Calculated properties

r2SCAN+rVV10 run on initially bare amorphous InGaZnO4, after adsorbing 1.7 HF per nm², 1.16 nm² cell (remark: a rebuilt layer, which a real surface needn't reach; one patch of a glass that a learned potential made) finished: mean Bader charge before the modification (surface In bonded to 1 F of the added atoms) = 1.92 e, mean Bader charge after the modification (surface In bonded to 1 F of the added atoms) = 1.99 e, mean length of the intact back bonds to O before the modification (surface In bonded to 1 F of the added atoms) = 2.092 Å, mean length of the intact back bonds to O after the modification (surface In bonded to 1 F of the added atoms) = 2.129 Å
B2GP-PLYP-D3(BJ)//ωB97X-D3(BJ) run on the gas-phase dissociative ionization e⁻ + SnMeBr → SnMe + Br⁺ + 2 e⁻ (remark: not checked against measurements) finished: thermochemical threshold energy at 0 K = 15.14 eV
PBEsol on HSE06 geometries run on low quartz (SiO2), silicon-site iron (Fe_Si), net charge -2, spin quantum number 2, approx. C2 local symmetry finished: net spin on all the Fe atoms = 3.61 electrons, net spin on all the O atoms = 0.36 electrons, net spin on all the Si atoms = 0.03 electrons
a collision-limit estimate on ωB97M(2)//PBE0-D3(BJ) run on gas-phase reaction CuCp(C2Me2) → CuCp + butyne, C2Me2: 2-butyne, butyne: 2-butyne (remark: not checked against measurements) finished: log10 of an upper bound on the high-pressure rate constant in s⁻¹ (200 °C) = -3.8, log10 of an upper bound on the high-pressure rate constant in s⁻¹ (300 °C) = -0.2, log10 of an upper bound on the high-pressure rate constant in s⁻¹ (400 °C) = 2.4